DFT results

Q: What does r2SCAN give for indium interstitial close to the amorphous Al2O3/amorphous InGa3Zn2O8 interface (5.7 Å into the amorphous InGa3Zn2O8 from interface 2, bonded to 6 O at charge +3, bonded to 1 In + 3 O at charge +1, Fermi level at the VBM of amorphous InGa3Zn2O8, against tetragonal In) (remark: one site in one model; not converged with the cell's size; not checked against measurements)?
A: The formation energy (charge +3) is -5.63 eV.

Q: What does RPBE//rev-vdW-DF2 give for CCHCHCHCC on the (111) surface of iridium precovered with 3.9 nitrogen atoms per nm² (lateral cell area: 1.03 nm²) (remark: the same calculation in rev-vdW-DF2 missed its lab check on clean surfaces)?
A: The formation energy (against CH4(g) and H2(g)) is 8.96 eV and the change in adsorption energy from the clean surface (positive if weaker) is 0.95 eV.

Task: estimate the r2SCAN+rVV10//rev-vdW-DF2 result for AlHF on Al-terminated ZrAl3(110) with the ZrAl₃-type (D0₂₃) structure (remark: the same calculation in rev-vdW-DF2 missed its lab check).
Answer: formation energy (against Al(s) and HF(g)) -2.16 eV

Q: What does HSE06 give for N replacing O near the interface of an amorphous Al2O3 layer on amorphous InGaZnO4 (2.7 Å into the amorphous InGaZnO4 from interface 2, at a site bonded to 1 Ga + 2 In + 1 Zn, Fermi level at the VBM of amorphous InGaZnO4, against N2 molecules and O2 molecules) (remark: one site in one model; the defect moves or rebonds away from this site; not converged with the cell's size; an unsure charge correction; not checked against measurements)?
A: The formation energy (charge +5) is -5.91 eV and the formation energy (charge +4) is -4.58 eV.

Task: estimate the rev-vdW-DF2 result for Ni(Me-amd) adsorbed on Ni/Si-terminated NiSi(010) (axes b < a < c) (Me-amd: N,N'-dimethylacetamidinate) (remark: this method missed its lab check).
Answer: formation energy (against Ni(s), CH4(g), NH3(g) and H2(g)) 2.00 eV

Q: What does optB88-vdW//rev-vdW-DF2 give for SiCl2CH3 adsorbed on the Co/Si termination of CoSi2(110) (remark: the same calculation in rev-vdW-DF2 missed its lab check)?
A: The formation energy (against CH4(g), SiH4(g), HCl(g) and H2(g)) is -2.57 eV.

Q: What does rev-vdW-DF2 give for COOH on the (0001) surface of ruthenium precovered with 5.9 chlorine atoms per nm² (lateral cell area: 1.02 nm²) (remark: this method missed its lab check on clean surfaces)?
A: The formation energy (against H2O(g), CH4(g) and H2(g)) is 1.32 eV and the change in adsorption energy from the clean surface (positive if weaker) is 0.30 eV.

Q: What does r2SCAN+rVV10//rev-vdW-DF2 give for SiF3 on the Si-terminated IrSi(011) surface (axes b < a < c) with a precoverage of 5.1 Cl per nm² (lateral cell area: 1.57 nm²) (remark: the same calculation in rev-vdW-DF2 missed its lab check on clean surfaces)?
A: The formation energy (against HF(g), SiH4(g) and H2(g)) is -4.96 eV and the change in adsorption energy from the clean surface (positive if weaker) is 0.60 eV.

Q: What does rev-vdW-DF2 give for C5H5 on Cu(111) (remark: this method missed its lab check)?
A: The formation energy (against CH4(g) and H2(g)) is 5.21 eV.

Task: estimate the DD-PBE0 result for O interstitial in an amorphous In-Ga mixed oxide (In:Ga = 1:2 by moles of metal) (where, in charge state 0, a peroxide bond joins an O with 1.91 and 1.94 Å bonds to Ga and an O with 1.99 and 2.03 Å bonds to Ga, E_F at the conduction band bottom, referenced to half the energy of O2) (remark: a learned potential made the glass; not checked against measurements, and a related check on crystals missed; one site in one model; includes a lasting rearrangement of the glass).
Answer: formation energy (charge -2) -2.06 eV

Q: What does RPBE//rev-vdW-DF2 give for CH2OH* on C6H6-precovered Mo(110), 1.7 C6H6 nm⁻² (lateral cell area: 1.75 nm²) (remark: the same calculation in rev-vdW-DF2 missed its lab check on clean surfaces)?
A: The formation energy (against CH4(g), H2O(g) and H2(g)) is 1.55 eV.

Q: What does DD-PBE0 give for amorphous indium gallium oxide (3:1 In:Ga) with one O replaced by F (O site, d(O–Ga) = 1.89, 1.98 Å and d(O–In) = 2.15, 2.45 Å in the defect-free cell, E_F = E_CBM, chemical potentials from ½F2 and ½O2) (remark: a learned potential made the glass; not checked against measurements; one site in one model; includes a lasting rearrangement of the glass)?
A: The formation energy (charge +1) is -0.83 eV.